HSE predicts that Cl on O's site next to Sc on Zr's site in monoclinic ZrO2 [P21/c] (charge +1, spin 1/2, on the O site with 3 Zr at a mean 2.09 Å, about C1 symmetry, nucleus: Zr with 7 O at 2.06 to 2.26 Å, 2.26 Å from the atom with the most spin) (remark: this charge is never the stable one; the isotropic part is numerically unsure by about 3 MHz; the isotropic part lacks core polarization) has a ⁹¹Zr Fermi contact term A_iso of 7.23 MHz.
HSE predicts that a W_Hf-V_Hf pair in ordered Hf₀.₅Zr₀.₅O₂ [Pc] (polar orthorhombic phase, Hf and Zr in alternate (001) planes, charge -3, spin 1/2, about C1 symmetry, nucleus: Zr with 7 O at 2.04 to 2.27 Å, 3.49 Å from the atom with the most spin) (remark: hardly checked against measurements for such a metal; the isotropic part is numerically unsure by about 3 MHz; the isotropic part lacks core polarization) has a ⁹¹Zr Fermi contact term A_iso of -5.87 MHz.